DFT results

We ran DFT (PBEsol) on the neutral V_Sr defect in Au3SrGe (C2/m) (30-atom host supercell) (remark: doubtful: the average over energy may be far from the value at the Fermi level itself, and can even change the other way) and found that its DOS near EF (about ±0.4 eV) is 0.336 states/eV per atom.
When Pd4W3V5 (I4mm) is calculated with r2SCAN meta-GGA, the DOS near EF (about ±0.4 eV) is 0.764 states/eV per atom, the Γ-point frequency of the computational cell's topmost phonon branch is 324.2 cm⁻¹ and the excess enthalpy over a mechanical mixture of P4/nmm V2Pd and P4/nmm W2Pd is 35.71 meV/atom.
When the Ag_Ir defect in NiIrNbMg (F-43m) (1 out of 8) is calculated with AM05, the DOS near EF (about ±0.4 eV) is 0.831 states/eV per atom.
We ran rev-vdW-DF2 on GaCuTe2 (P3m1) and found that its DOS near EF (about ±0.4 eV) is 0.305 states/eV per atom.
We ran r2SCAN+rVV10 on the Mn_Ta defect in D022 Al3Ta (dopant: Mn, 20%) and found that its DOS near EF (about ±0.4 eV) is 0.184 states/eV per atom, its spin polarisation of the electronic states near the Fermi level is -11.88 %, its cell spin magnetic moment is 2.376 μ_B and its largest single-site spin moment (m_max) is 2.940 μ_B.
We ran TASK on the Ag_Pt defect in PtMnGe (P-6m2) (1 out of 12) and found that its DOS near EF (about ±0.4 eV) is 0.337 states/eV per atom, its spin polarisation of the electronic states near the Fermi level is -5.53 % and its largest single-site spin moment (m_max) is 4.236 μ_B.
When Ag substituting for Cu (6-fold site) in Ti3Cu3O (Fd-3m) (1 in 12) is calculated with mBEEF, the DOS near EF (about ±0.4 eV) is 0.845 states/eV per atom.
We ran HSE06 hybrid DFT on the neutral Ag_La defect in AgLaMgSi2 (I-4m2) (25-atom host supercell) and found that its DOS near EF (about ±0.4 eV) is 0.248 states/eV per atom.
We ran HSE06 hybrid DFT on Ti2Zr5N7 (I4/mmm) and found that its DOS near EF (about ±0.4 eV) is 0.318 states/eV per atom, its GH is 171.4 GPa, its VRH Young's modulus is 425.2 GPa, its elastic stiffness c11 is 497.5 GPa, its elastic stiffness c12 is 209.5 GPa and its elastic stiffness c13 is 122.6 GPa.
We ran rVV10 on In2Mg2Co (P4/mmm) and found that its DOS near EF (about ±0.4 eV) is 0.514 states/eV per atom and its Γ-point frequency of the computational cell's topmost phonon branch is 366.0 cm⁻¹.
When V3As2 (P4/m) is calculated with r2SCAN meta-GGA (remark: doubtful), the DOS near EF (about ±0.4 eV) is 0.526 states/eV per atom, the spin polarisation of the electronic states near the Fermi level is 14.28 % and the largest single-site spin moment (m_max) is 1.929 μ_B.
When the W_Ti defect in Ta2NbTi2C5 (R-3m) (1 out of 8) is calculated with HSE06 hybrid DFT, the DOS near EF (about ±0.4 eV) is 0.254 states/eV per atom.